Crystal; Symmetry; Functional; Result
CoCuPd₈; No. 65; r2SCAN; "density 11.30 g/cm³; mean distance to the nearest neighbour 2.663 Å; lattice constant a 3.915 Å; lattice constant b 18.67 Å; lattice constant c 3.917 Å; mean distance from the Pd site to its 12 nearest neighbours 2.747 Å"
AsIn₅P₄; No. 44; r2SCAN; "density 4.887 g/cm³; mean distance to the nearest neighbour 2.564 Å; lattice constant a 4.205 Å; lattice constant b 21.02 Å; lattice constant c 5.941 Å; mean distance from the In site to its 4 nearest neighbours 2.575 Å"
C₃CrTaTi; No. 44; r2SCAN; "density 8.587 g/cm³; mean distance to the nearest neighbour 2.152 Å; mean distance from Cr to its 6 nearest neighbours 2.161 Å"
Cu₂MgSe₂SiTe₂; No. 42; HSE06; "density 4.919 g/cm³; mean distance to the nearest neighbour 2.441 Å; lattice constant a 8.345 Å; lattice constant b 8.442 Å; lattice constant c 11.36 Å; mean distance from the Mg site to its 4 nearest neighbours 2.713 Å"